{"formula": "reaction S(O)2(OH)(OOH) + SiH2(SiH3)2 → H2SO4 + SiH(OH)(SiH3)2 in aqueous solution", "case": "purely implicit solvation in pure water, undissociated molecules at 1 M", "xc": "ωB97M-V/C-PCM//B3LYP-D4", "remark": "checked against only a few measurements", "Gibbs energy of reaction at 25 °C [kJ/mol]": -417.4}
{"formula": "reaction CH3C(O)OOH + [Si(OH)(BH3)(SiH3)2]⁻ → CH3COOH + [Si(OH)(BH3)(SiH3)(OSiH3)]⁻ in aqueous solution", "case": "purely implicit solvation in pure water, undissociated molecules at 1 M", "xc": "DLPNO-CCSD(T)/CBS//B3LYP-D4 plus ωB97M-V/SMD solvation", "remark": "checked against only a few measurements", "Gibbs energy of reaction at 25 °C [kJ/mol]": -530.8}